First-principles data

OH on S's site in free-standing monolayer MoSSe (Janus 2H) was studied in hybrid DFT (HSE06) (remark: such sites, shapes and spins missed their lab check), where its total spin magnetisation (q = +1) equals 0.0 μ_B and its total spin magnetisation (q = 0) equals 1 μ_B.
Within hybrid DFT (HSE06), an O vacancy near the interface of amorphous ZrO2 on amorphous SiO2 (1.4 Å into the amorphous SiO2 from interface 2, at a site bonded to 2 Si + 1 Zr) (remark: one site in one model) is found to have a total spin magnetic moment (q = +1) of 1 μ_B, a shortest Si–Zr separation across the vacancy, charge state +1 of 3.38 Å and a largest Hirshfeld atomic magnetic moment, on Si, in charge state +1 of 0.48 μ_B.
Within hybrid DFT (HSE06), In substituting for As near the interface between HfO2 and In-terminated InAs(001) (5.0 Å into the InAs from interface 2, the lower cation-terminated (001) face of InAs against HfO2, at a site bonded to 4 In) (remark: one site in one model) is found to have a total spin magnetic moment (q = +2) of 0.00 μ_B, a d(In–In), shortest bond of the In atom, q = +2 of 2.756 Å and an atomic charge of In in the intrinsic atomic orbital basis, charge state +2 of 0.16 e.
Within hybrid DFT (HSE06), a single oxygen vacancy with an added NH unit near the amorphous SiO2/amorphous InGaZnO4 heterointerface (at a depth of 0.3 Å in amorphous SiO2 from interface 1) (remark: one site in one model) is found to have a total spin magnetic moment (q = 0) of 0.00 μ_B.